| crystal | system | method | remark | IR intensity per cell with the field normal to the surface [km/mol] |
|---|---|---|---|---|
| OH-terminated α-cristobalite SiO2(101) with 4.9 single Si-OH groups per nm² | band of the bend of OH bonded to Hf and Si (one mode per cell) at the reacting site before the step O-HfCl3* + MeOH → O-HfCl2(OMe)* + HCl (earlier: HfCl4 binds at O-H and loses Cl as HCl), lateral cell size 1.6 nm² | r2SCAN+rVV10 | not checked against measurements | 110 |
| H-passivated Si(100)-2×1 surface made up of H–Si–Si–H dimers | band of the bend of CH bonded to two C and Ru (mixed with the C-C stretch of CH bonded to two C and Ru; the 3rd highest in wavenumber of 5 such; 3 modes per cell) at the reacting site after the step Si-H* + Ru(EtCp)(dmpd) → Si-Ru(EtCp)* + Hdmpd (dmpd = 2,4-dimethylpentadienyl), lateral cell size 1.2 nm² | r2SCAN+rVV10 | not checked against measurements; the product may have lower forms | 10 |